Simulation summary

A sheet of W2S3Se in Pmn21 (1 layer) was studied in rev-vdW-DF2 (remark: doubtful), where its VBM depth below vacuum equals 5.5 eV. Within r²SCAN+rVV10, a 2D slab of tetragonal AgI (layer count 2) is found to have a VBM depth below vacuum of 5.8 eV.